Computed values

HISS gives the (10-10) surface of BaNi2Si in R-3m (11.6 Å film) (remark: doubtful: it includes the strain energy of another functional's geometry) a surface formation energy of 1.21 J m-2.